Calculated properties

We ran PBEsol on ferroselite (iron diselenide) (under uniaxial strain of +3% in the [001] direction) (remark: doubtful) and found that its lowest optical phonon at the zone centre (negative if imaginary) is 150.3 cm⁻¹.